bare Ru(0001) surface versus an amorphous Si<sub>3</sub>N<sub>4</sub> surface with 4.3 NH<sub>2</sub> per nm² and 4.3 NH per nm², initial uptake of bis(ethylcyclopentadienyl)ruthenium after the inhibitor butanal (100 Pa; a full layer wherever it stays), precursor pressure of 10 Pa; transition-state theory on optB88-vdW//r2SCAN+rVV10 (no better than guessing on published processes) (remark: r2SCAN+rVV10 missed its lab check on sticking probabilities; first steps on ideal surfaces, not a film's selectivity; one patch of a glass that a learned potential made; the slab has a lower form; this approach missed its lab check on selectivity; uptake on Ru(0001) is rough; uptake on Si3N4 is rough); log10 of the uptake selectivity for Ru(0001) over Si<sub>3</sub>N<sub>4</sub> (ratio of rates) at 150 °C: 9.4; log10 of the uptake selectivity for Ru(0001) over Si<sub>3</sub>N<sub>4</sub> (ratio of rates) at 250 °C: 7.5; log10 of the uptake selectivity for Ru(0001) over Si<sub>3</sub>N<sub>4</sub> (ratio of rates) at 350 °C: 6.3
amorphous silicon oxyfluoride (SiOF) whose F atomic fraction is 7% (represented by Si<sub>36</sub>F<sub>8</sub>O<sub>68</sub>), reaction Si-O + NH3 → Si-NH2 + H-O of one molecule with one Si-O bond, for one 1.62 Å bond taken as typical, leaving O linking 2 Si at 142°, attacked Si 4-fold coordinated by O, before uptake of the gas molecule; r2SCAN+rVV10 (remark: the glass is a bond-switching model); atoms-in-molecules (AIM) charge on the Si undergoing attack: 3.28 e; Bader charge on the leaving O atom: -1.63 e
CH<sub>3</sub>CH(CH<sub>3</sub>)CH(CH<sub>3</sub>)CH<sub>3</sub>(ads) on Ru(10-11); RPBE//rev-vdW-DF2 (remark: the same calculation in rev-vdW-DF2 missed its lab check); adsorption energy, with more negative values meaning stronger binding: 0.33 eV; ΔE<sub>f</sub> [CH<sub>4</sub>(g)/H<sub>2</sub>(g) reference]: 4.40 eV
bare RuAl(110), C atom (in CO; bonded to O, and to Ru of the surface; one of 2 alike) of reacted dicobalt hexacarbonyl tert-butylacetylene (split into C10H9Co2O4 (on Al and Ru), 2 × CO (on Ru) and H (on Ru)), coverage 1.00 per nm²; r2SCAN ΔSCF on r2SCAN+rVV10 geometries (remark: its lab check passed, but had no case like this; other products may be lower); binding energy E<sub>b</sub> of the carbon 1s level with respect to the Fermi energy after calibration to one experimental line: 285.70 eV
the second transition state in the aqueous cleavage of the Si-H bond of SiH(SiH3)2-H (a cluster model of silicon) by HO2⁻ (keeping its O-O bond), 3 further explicit waters, etchant at 1 mol/L, associative path; at this point: Si-H breaks and H transfer; B3LYP-D4/C-PCM; d(Si–H) for the bond to the leaving group: 1.979 angstrom; magnitude of the imaginary frequency ν‡: 998 cm-1
amorphous phosphosilicate with a 1:8 phosphorus-to-silicon atom ratio (represented by Si<sub>32</sub>P<sub>4</sub>O<sub>74</sub>), one NH3 molecule, static geometry at the minimum-energy site of one simulation cell, centre 2.25 Å from the closest atom of the guest-free glass, closest contact N···Si = 1.98 Å; r2SCAN+rVV10 (remark: the glass is a bond-switching model); Bader charge q<sub>mol</sub> of the molecule: 0.06 e; greatest distance between bonded atoms of the molecule: 1.030 angstrom; Δr<sub>max</sub> of the host atoms: 0.50 angstrom; E<sub>strain</sub> (glass): 1.42 eV
the gas-phase dissociative ionization e⁻ + BCl2(OSiMe3) → BCl(OSiMe3)⁺ + Cl + 2 e⁻; r2SCAN-D4//ωB97X-D3(BJ) (remark: not checked against measurements); 0 K thermochemical threshold energy: 11.07 eV
AlN:B (16.7 cat%), layered hexagonal structure with the layers fixed flat, on a wurtzite-phase (0001) template at +1% epitaxial strain, single quasirandom Al<sub>40</sub>B<sub>8</sub>N<sub>48</sub> supercell; r2SCAN+rVV10; effective number of nearest neighbors of Al: 3.6; average bond length of Al: 1.845 angstrom; effective number of nearest neighbors of B: 2.9; average bond length of B: 1.507 angstrom; effective number of nearest neighbors of N: 2.9; average bond length of N: 1.725 angstrom
anosovite-type tantalum(V) nitride, Cr<sub>Ta</sub> center, occupying 8f with 6 N neighbours at an average 2.09 Å; DD-RSH-CAM (remark: a charge may not be stable; this method missed its lab check on levels); PL band width W(300 K) for electron capture by the -1 state: 0.61 eV
titanium trialuminide in I4/mmm, no. 139, Cu in solid solution, chemical potentials bounded by the elemental phases or spontaneous vacancy formation, competing compounds not considered; RPBE on r2SCAN geometries (remark: the same calculation in r2SCAN missed its lab check; this route is in doubt); Q (V_Al mechanism, equilibrium, Ti-rich, from the most stable site): 2.76 eV; equilibrium activation energy Q for diffusion via Al vacancies in the Al-rich limit, measured from its lowest-energy site: 3.62 eV
δ-Ni<sub>2</sub>Si(100) (axes b < a < c), Ni-terminated, with an atomic P adlayer, surface cell area 1.05 nm²; RPBE//rev-vdW-DF2 (remark: not checked against measurements); average formation energy per adsorbate with respect to PH<sub>3</sub> and H<sub>2</sub> gases, 1.0 adsorbates/nm²: -1.13 eV; average formation energy per adsorbate with respect to PH<sub>3</sub> and H<sub>2</sub> gases, 3.8 adsorbates/nm²: -0.75 eV; average formation energy per adsorbate with respect to PH<sub>3</sub> and H<sub>2</sub> gases, 5.7 adsorbates/nm²: -0.68 eV; average formation energy per adsorbate with respect to PH<sub>3</sub> and H<sub>2</sub> gases, 7.6 adsorbates/nm²: -0.58 eV; average formation energy per adsorbate with respect to PH<sub>3</sub> and H<sub>2</sub> gases, 9.6 adsorbates/nm²: -0.50 eV; average formation energy per adsorbate with respect to PH<sub>3</sub> and H<sub>2</sub> gases, 13.4 adsorbates/nm²: -0.23 eV
loss of one F atom from adsorbed SiF<sub>2</sub>CH<sub>3</sub> to the Mo(110) surface, leaving SiFCH<sub>3</sub>* and F*; rev-vdW-DF2 (remark: this method missed its lab check); reaction barrier measured from the adsorbed reactant: 0.53 eV
hydrolysis of the Si–C bond in Si(OH)<sub>3</sub>-CH<sub>2</sub>CH<sub>2</sub>SiH<sub>3</sub> (a cluster model of SiC or SiCO) by water in aqueous solution, neat H₂O, direct path not via an adduct, 3 added explicit H₂O; PBE0-D3(BJ)/SMD//B3LYP-D4 (remark: this method missed its lab check); Δ‡G at 25 °C (greatest increase from the reactants or any preceding local minimum): 197.2 kJ/mol; log10 of the Eyring rate constant per bond (s⁻¹) in pure water at 25 °C: -21.8
amorphous In-Zn oxide (In:Zn = 1:1), In atom (bonded to 5 O; 2.85 Å from the defect) at interstitial H (charge +1; as a hydroxyl; nearest metals In at 2.6 Å, In at 2.6 Å, In at 2.7 Å, In at 2.8 Å and In at 2.8 Å); r2SCAN (remark: such values missed their lab check, which had only other elements; a learned potential made the glass; includes a lasting rearrangement of the glass); ¹¹⁵In C_Q: -283 MHz; η<sub>Q</sub>: 0.42
isolated slab with 3 metal-atom layers built from bulk ferroelectric Pca21 Hf<sub>0.5</sub>Zr<sub>0.5</sub>O<sub>2</sub> in the (111) orientation, polarization along the c axis, alternating Hf/Zr layers, per 45 Å² surface cell: 4 adsorbed H<sub>2</sub>O per side, 1 H⁺ moved from the positive to the negative side; r2SCAN+rVV10 (remark: not checked against measurements); surface energy γ (mean of both faces, relative to the crystal and free H2O at 0 K): -0.29 J/m^2; energy above the monoclinic bulk (space group P21/c), with H<sub>2</sub>O referenced to the free molecule at 0 K: -100.0 meV per cation; relative energy of the parent bulk polymorph, referenced to bulk monoclinic P21/c: 38.7 meV per cation; cumulative H<sub>2</sub>O adsorption energy per cell on the initially bare film (negative if energetically favoured): -10.689 eV
Al:HfO<sub>2</sub> in the antipolar Pbca phase, 6.25 cation% Al, with compensating V_O on 1.56% of O sites, coherent with the (001) plane of the polar phase at +3% biaxial strain, in its own most stable orientation, one SQS supercell (Hf<sub>30</sub>Al<sub>2</sub>O<sub>63</sub>); r2SCAN+rVV10; Bader charge of Al (average): 2.59 e; Bader charge of Hf (average): 2.73 e; Bader charge of O (average): -1.38 e
2D Ga<sub>2</sub>Se<sub>3</sub> monolayer of the α-In<sub>2</sub>Se<sub>3</sub> structure type, in a form that is polar, but stacked as AbBaC, on its own relaxed lattice; PBEsol (remark: not checked against measurements); relative energy with respect to the polar structure: 11.10 meV per 5-atom cell
methyl-functionalized amorphous SiO<sub>2</sub> (model of SiOCH) with 2.8 Si-CH<sub>3</sub>/nm² and 1.4 OH/nm², reaction SiMe3(NHSiMe3) → hmds* + H* (by N-H scission, opening one of the surface's Si-O bonds; SiMe3(NHSiMe3) = hexamethyldisilazane), 1.45 nm² periodic slab, gas held at 10 Pa; transition-state theory on r2SCAN+rVV10 (remark: this method missed its lab check on sticking probabilities; a higher saddle may lie on the way; one patch of a glass that a learned potential made; the saddle may be that of another motion; the slab may have a lower form; with estimated vibrations); log10(ν / s⁻¹) of the reaction out of the adsorbed state at 250 °C: 11.6; log10 k<sub>fwd</sub> (k<sub>fwd</sub> in s⁻¹, adsorbed reactant) at 250 °C: -8.2
CoSi<sub>2</sub>(111) (bare, Si-Co-Si termination), surface Si atom (bonded to 3 Co and 3 Si, and to Se of the adsorbate; level with the adsorbate-free surface's top heavy atom) beside reacted H2Se (split into HSe (on Co and Si) and H (on Co)), adsorbed at a surface density of 0.91 × 10¹⁴ per cm²; r2SCAN+rVV10 (remark: other products may be lower); minimum Si–Co bond length: 2.22 angstrom; longest Si-Co bond distance: 2.32 angstrom; length of the shortest silicon–silicon bond: 2.56 angstrom; longest Si-Si bond distance: 2.62 angstrom; silicon–selenium bond distance to the adsorbate: 2.36 angstrom
polar orthorhombic (Pca21) ZrO2 with Ca on 3.12% of the cation sites and Nb on 6.25% of the cation sites, stress-free, one quasi-random Zr29Nb2CaO64 cell; r2SCAN+rVV10 (remark: not checked against measurements); K<sub>VRH</sub>: 203 GPa; shear modulus (Voigt–Reuss–Hill average): 106 GPa
gas-phase electron-impact dissociative ionization TiS + e⁻ → S⁺ + Ti + 2e⁻; PBE0-D3(BJ)//ωB97X-D3(BJ) (remark: not checked against measurements; a ground state's spin is unsure); 0 K thermochemical threshold energy: 15.30 eV
gas-phase reaction SiMe3(O2CH) → SiMe3 + O2CH; a collision-limit estimate on ωB97M-V//PBE0-D3(BJ) (remark: not checked against measurements); upper-bound log10 k(p→∞) at 200 °C, with k in s⁻¹: -39.6; upper-bound log10 k(p→∞) at 300 °C, with k in s⁻¹: -29.4; upper-bound log10 k(p→∞) at 400 °C, with k in s⁻¹: -22.2
amorphous indium gallium zinc oxide with an atomic ratio of In:Ga:Zn = 1:2:1, O atom (bonded to 1 In, 1 Ga and 1 Zn at 1.86 to 2.15 Å), pristine structure from quench run 2; HSE06 on r2SCAN geometries (remark: such values missed their lab check; a learned potential made the glass); ¹⁷O quadrupolar coupling constant C_Q: 5.12 MHz
amorphous indium gallium zinc oxide with an atomic ratio of In:Ga:Zn = 2:1:1, O atom (bonded to 1 In, 1 Ga and 2 Zn; 2.80 Å from the defect) at an O vacancy holding one H (charge -1; as H on metal; the missing O was bonded to 2 In and 1 Ga; nearest metals In at 1.9 Å, Ga at 2.1 Å, In at 2.3 Å, Zn at 2.7 Å and Zn at 3.2 Å); HSE06 on r2SCAN geometries (remark: such values missed their lab check; a learned potential made the glass; it may ionize in a larger cell; metals trap two of the electrons, and in HSE06 such forms are almost never as stable as charge +1; the sign means little, as η is near 1); ¹⁷O quadrupolar coupling constant C_Q: -1.12 MHz
gaseous AcOMe, name: methyl acetate; ωB97M-V without VV10//ωB97X-D3(BJ); μ: 1.89 D; mean static electronic polarizability ⟨α⟩: 6.84 Å³
ligand redistribution SiCl(CH<sub>3</sub>)<sub>3</sub>(g) + Si<sub>2</sub>H<sub>6</sub>(g) → SiHCl(CH<sub>3</sub>)<sub>2</sub>(g) + CH<sub>3</sub>SiH<sub>2</sub>SiH<sub>3</sub>(g); ωB97X-D3(BJ); ΔS‡ (298 K, 1 bar, singlet path, vs. separated reactants): -169.4 J/(mol K); vibrational zero-point component of Δ‡H on the singlet PES referenced to the separated reactants: 9.3 kJ/mol
pristine W(110), reaction Ru(tmm)(CO)3 → Ru(tmm)(CO)2* + CO* (Ru(tmm)(CO)3 = tricarbonyl(trimethylenemethane)ruthenium) at a full inhibitor layer of butanal (bound by butanal → C4H7O* + ½ H2; 4.0 per nm²), 1.48 nm² periodic slab, gas held at 10 Pa; transition-state theory on rev-vdW-DF2//r2SCAN+rVV10 (remark: not checked against measurements; the inhibitors move aside, over an unknown barrier; the product can fall back, so it assumes a further step that takes 1 s; with estimated vibrations); log10 of the site-normalized net reaction rate in s⁻¹ at 150 °C, with competing channels neglected: -16.1; log10 of the site-normalized net reaction rate in s⁻¹ at 250 °C, with competing channels neglected: -16.3; log10 of the site-normalized net reaction rate in s⁻¹ at 350 °C, with competing channels neglected: -16.3
4H-silicon carbide, N<sub>i</sub> center, most favourable atomic arrangement for each defect charge; DD-r2SCAN (remark: not checked against measurements); relaxation volume for q = -1, E<sub>F</sub> at the VBM: 10.7 Å³; relaxation volume ΔV<sub>rel</sub> of the -1 charge state, Fermi energy at the conduction band edge: 10.2 Å³; sensitivity of the defect formation energy to biaxial tensile strain in the (001) plane, charge state -1, electron chemical potential at the VBM: -373 meV/%; lowest slope of formation energy vs. tensile strain among defect orientations, uniaxial stress along [100], charge -1, Fermi level at the valence band maximum: -227 meV/%; upper limit over orientations of the formation energy vs. tensile strain slope, uniaxial stress along [100], charge -1, Fermi energy at the valence band edge: 8 meV/%
the gas-phase reaction SeH(NMe2) → Se + HNMe2; transition-state theory on ωB97M(2)//PBE0-D3(BJ) (remark: not checked against measurements; the products need a change of spin); log10 k<sub>uni</sub> (s⁻¹) in the high-pressure limit at 200 °C: -2.5; log10 k<sub>uni</sub> (s⁻¹) in the high-pressure limit at 300 °C: 0.2; log10 k<sub>uni</sub> (s⁻¹) in the high-pressure limit at 400 °C: 2.1
AlN (wurtzite), Gd content 16.7% of cation sites, (0001) thin film under -1% biaxial strain, one quasirandom Al<sub>40</sub>Gd<sub>8</sub>N<sub>48</sub> supercell; r2SCAN (remark: not checked against measurements); open-circuit longitudinal sound velocity along the c axis: 8.59 km s⁻¹
gaseous n-C6H14, name: hexane; ωB97M-V//ωB97X-D3(BJ); IE_v: 10.86 eV; adiabatic ionization energy (AIE): 9.87 eV
TiSi2 in Fddd, Nb on Ti's site; PBEsol on r2SCAN geometries (remark: not checked against measurements); dissolution energy of Nb with elemental bulk Nb and Ti as reference states: -0.03 eV